DFT results

1. β-Si₃N₄(0001) with NH₂ and NH coverages of 6.0 and 6.0 nm⁻², band of the bend of NH bonded to two Si (mixed with the wag of NH2 bonded to Si; the lower in wavenumber of 2 such; one mode per cell) at the reacting site after the step N-H* + MoCl5 → N-MoCl4* + HCl, 1.5 nm² cell: r2SCAN+rVV10 (remark: not checked against measurements; the product may have lower forms; less sure, as it couples to atoms that were held) IR intensity per cell with the field normal to the surface 1.5 km/mol
2. 4H-SiC(0001), with one H on each top Si atom, etch step (*C)3SiH + CF3(g) → (*C)3Si• + CHF3(g) (CF3• taking H), 0.98 nm² cell: HSE06-D3(BJ)//r2SCAN+rVV10 (remark: this method missed its lab check on barriers; on the hexagonally stacked one of this polytype's two terraces; semilocal DFT tends to lower or remove radicals' barriers) E_a (from the adsorbed state) 0.14 eV, E_TS (relative to separated reactants) -0.02 eV, reverse barrier from the adsorbed products 0.86 eV, largest forward energy span between any two states of the reaction profile, including desorption 0.17 eV
3. the reaction MoOCl3* → MoOCl2* + Cl* on Mo(110): rev-vdW-DF2 (remark: this method missed its lab check; it probably has a faster way to split) intrinsic activation energy of the surface step, from the adsorbed reactant 0.20 eV, transition-state energy relative to the gas-phase reactant -5.16 eV
4. bare amorphous HfO2, etch step (*F)3(*O)2(*OH)HfF → the surface without it + HfF4(g) (HfF4 leaving; once the site has reacted with 4 HF), 1.19 nm² cell: rev-vdW-DF2//r2SCAN+rVV10 (remark: not checked against measurements; one patch of a glass that a learned potential made) ΔE_rxn including desorption of the products 3.21 eV